First-principles data

Within ωB97X-D3(BJ), ScCl3 + Si2H6 → Sc(SiH3)Cl2 + SiH3Cl (silylation, gas phase) is found to have a Sc-Cl distance (reacting bond in the first reactant) of 2.27 Å, a Sc-Cl Mayer bond order (reacting bond in the first reactant) of 1.09, a Hirshfeld charge on the Sc in the first reactant of 0.70 e, a Si-Si distance (reacting bond in the second reactant) of 2.33 Å, a Si-Si Mayer bond order (reacting bond in the second reactant) of 0.95 and a Hirshfeld charge on the Si at the reaction site in the second reactant of 0.2 e.